{"formula": "triclinic copper nickel tantalum oxide Cu₂NiTaO₆", "sg": "P1, triclinic", "xc": "r2SCAN+U", "effective mass of electrons [m0]": 5.40}
{"formula": "tetragonal lithium magnesium palladium fluoride LiMgPdF₆", "sg": "P4₂nm, tetragonal", "xc": "r2SCAN meta-GGA", "effective mass of electrons [m0]": 2.70}
{"formula": "rhombohedral UHSe₂", "sg": "R3m, rhombohedral", "xc": "r2SCAN+rVV10", "effective mass of electrons [m0]": 7.60}
{"formula": "monoclinic Rb₂GeOSeS", "sg": "C2/m, monoclinic", "xc": "r2SCAN+rVV10", "effective mass of electrons [m0]": 0.41}
{"formula": "orthorhombic BaPtP₂O₇", "sg": "Pnma, orthorhombic", "xc": "r2SCAN meta-GGA", "effective mass of electrons [m0]": 6.80}
{"formula": "triclinic C₈H₉NO₃", "sg": "P1̄, triclinic", "xc": "r2SCAN+rVV10", "effective mass of electrons [m0]": 4.90}
{"formula": "BiGaTe", "sg": "Cm", "xc": "r2SCAN+rVV10", "effective mass of electrons [m0]": 0.34}
{"formula": "hexagonal rubidium potassium bismuth antimonide Rb₄K₂BiSb", "sg": "P6̄m2, hexagonal", "xc": "r2SCAN+rVV10", "effective mass of electrons [m0]": 0.15}
{"formula": "Ba3Cu2PuO9", "sg": "C2/m", "xc": "r2SCAN meta-GGA", "effective mass of electrons [m0]": 2.40}
{"formula": "rhombohedral yttrium silver indium sulfide Y₃Ag₄InS₈", "sg": "R3̄m, rhombohedral", "xc": "r2SCAN+rVV10", "effective mass of electrons [m0]": 0.24}
{"formula": "monoclinic cesium potassium silver antimonide CsKAgSb", "sg": "P2₁/m, monoclinic", "xc": "r2SCAN+rVV10", "effective mass of electrons [m0]": 0.39}
{"formula": "spinel Zr₃N₄", "xc": "r2SCAN meta-GGA", "effective mass of electrons [m0]": 0.34}
{"formula": "triclinic Cs₃SnPSe₇", "sg": "P1̄, triclinic", "xc": "r2SCAN+rVV10", "effective mass of electrons [m0]": 1.10}
{"formula": "orthorhombic thallium magnesium oxide Tl₂MgO₄", "sg": "Imma, orthorhombic", "xc": "r2SCAN meta-GGA", "effective mass of electrons [m0]": 0.17}
{"formula": "triclinic C₅H₁₁N₁₃O₇", "sg": "P1̄, triclinic", "xc": "r2SCAN+rVV10", "effective mass of electrons [m0]": 14.00}
{"formula": "monoclinic C₄H₁₄Cl₄N₂Sn", "sg": "P2₁/c, monoclinic", "xc": "r2SCAN+rVV10", "effective mass of electrons [m0]": 4.10}